Calculated properties

compound, theory, remark, single-path hopping rate in the most favourable direction at 25 °C [s⁻¹], single-path hopping rate in the most favourable direction at 100 °C [s⁻¹], single-path hopping rate in the most favourable direction at 250 °C [s⁻¹], single-path hopping rate in the most favourable direction at 400 °C [s⁻¹]
single Cu adatom on one pseudomorphic layer of W grown on Mo(110), transition-state theory on r²SCAN+rVV10, not checked against measurements; the added element's arrangement is assumed, 1.9e+06, 2.7e+07, 5.6e+08, 3e+09
individual Ru adatom on Cu(100) at +1.5% (tensile) in-plane biaxial strain, transition-state theory on PBEsol with r²SCAN+rVV10's prefactor, not checked against measurements, 0.00016, 0.32, 1800, 220000